Relaxed structures from a DFT study of the reaction Rh(acac)(CO)2* → Rh(CH3C(O)CHC(CH2)O)(CO)2* + H* on Rh(211) precovered with 7.9 O per nm²

They can include metastable forms and reference structures, such as a clean host or a free molecule. Learned potentials proposed many of the starting structures, and made any amorphous part.

A slab (O14Rh120), relaxed in rev-vdW-DF2 with the first 60 atoms held:
134
Lattice="13.4753 0 0 -2.6951 13.2031 0 0 0 27.5" pbc="T T F"
Rh 6.738 0 6
Rh -0.27 1.32 6
Rh 6.199 2.641 6
Rh -0.808 3.961 6
Rh 5.66 5.281 6
Rh -1.347 6.601 6
Rh 5.121 7.922 6
Rh -1.887 9.242 6
Rh 4.582 10.562 6
Rh -2.426 11.883 6
Rh 2.156 0.44 6.778
Rh 8.624 1.76 6.778
Rh 1.617 3.081 6.778
Rh 8.085 4.401 6.778
Rh 1.078 5.721 6.778
Rh 7.546 7.042 6.778
Rh 0.539 8.362 6.778
Rh 7.007 9.682 6.778
Rh 0 11.002 6.778
Rh 6.468 12.323 6.778
Rh 11.05 0.88 7.556
Rh 4.043 2.2 7.556
Rh 10.511 3.521 7.556
Rh 3.504 4.841 7.556
Rh 9.972 6.161 7.556
Rh 2.965 7.482 7.556
Rh 9.433 8.802 7.556
Rh 2.426 10.122 7.556
Rh 8.894 11.443 7.556
Rh 1.887 12.763 7.556
Rh 0 0 8.334
Rh 6.468 1.32 8.334
Rh -0.539 2.641 8.334
Rh 5.929 3.961 8.334
Rh -1.078 5.281 8.334
Rh 5.39 6.601 8.334
Rh -1.617 7.922 8.334
Rh 4.851 9.242 8.334
Rh -2.156 10.562 8.334
Rh 4.312 11.883 8.334
Rh 8.894 0.44 9.112
Rh 1.887 1.76 9.112
Rh 8.355 3.081 9.112
Rh 1.347 4.401 9.112
Rh 7.816 5.721 9.112
Rh 0.808 7.042 9.112
Rh 7.277 8.362 9.112
Rh 0.27 9.682 9.112
Rh 6.738 11.002 9.112
Rh -0.269 12.323 9.112
Rh 4.312 0.88 9.89
Rh 10.78 2.2 9.89
Rh 3.773 3.521 9.89
Rh 10.241 4.841 9.89
Rh 3.234 6.161 9.89
Rh 9.702 7.482 9.89
Rh 2.695 8.802 9.89
Rh 9.163 10.122 9.89
Rh 2.156 11.443 9.89
Rh 8.624 12.763 9.89
Rh 6.192 2.63 10.618
Rh 5.646 5.274 10.627
Rh 12.112 6.611 10.64
Rh 5.117 7.914 10.637
Rh -1.886 9.257 10.621
Rh 11.034 11.892 10.635
Rh 4.036 13.18 10.636
Rh 13.195 1.334 10.671
Rh 12.64 3.979 10.672
Rh 4.578 10.54 10.679
Rh 2.142 0.456 11.372
Rh 8.602 1.734 11.413
Rh 1.599 3.091 11.406
Rh 8.062 4.383 11.415
Rh 7.55 7.037 11.377
Rh 0.538 8.367 11.373
Rh -0.021 10.995 11.448
Rh 6.466 12.308 11.382
Rh 1.043 5.716 11.459
Rh 6.982 9.671 11.494
Rh 11.038 0.871 12.229
Rh 4.014 2.208 12.182
Rh 10.499 3.488 12.171
Rh 3.508 4.827 12.194
Rh 9.953 6.151 12.183
Rh 2.954 7.483 12.185
Rh 9.449 8.801 12.16
Rh 2.421 10.135 12.158
Rh 8.887 11.457 12.191
Rh 1.864 12.772 12.173
Rh 6.437 1.295 12.933
Rh 13.432 0.001 13.032
Rh 12.867 2.693 13.049
Rh 5.903 3.911 12.954
Rh 5.411 6.516 12.964
Rh -1.632 8.02 12.967
Rh 11.274 10.596 12.967
Rh 12.354 5.361 13.09
Rh 4.86 9.143 13.084
Rh 4.258 11.84 13.062
Rh 8.816 0.394 13.716
Rh 8.248 2.998 13.72
Rh 7.839 5.622 13.736
Rh 0.808 7.12 13.741
Rh -0.263 12.404 13.722
Rh 1.361 4.548 13.824
Rh 7.338 8.304 13.842
Rh 1.886 1.82 13.87
Rh 0.189 9.815 13.885
Rh 6.699 10.939 13.865
Rh 4.437 0.9 14.51
Rh 9.284 10.076 14.485
Rh 2.085 11.596 14.484
Rh 10.155 4.653 14.614
Rh 3.371 6.419 14.619
O 6.493 6.67 14.634
Rh 9.936 7.288 14.616
Rh 2.622 8.979 14.624
O 1.061 0.174 14.68
Rh 10.689 2.096 14.706
O 0.48 3.001 14.653
Rh 3.941 3.564 14.68
O -0.579 8.166 14.651
O 5.304 12.108 14.714
Rh 8.688 12.721 14.667
O 11.46 6.011 14.864
O 4.314 8.154 14.865
O 9.215 3.166 15.433
O 2.634 4.82 15.376
O 8.645 8.431 15.411
O 1.364 10.115 15.536
O 7.936 11.161 15.463
O 11.965 1.053 15.558
O 4.791 2.256 15.734
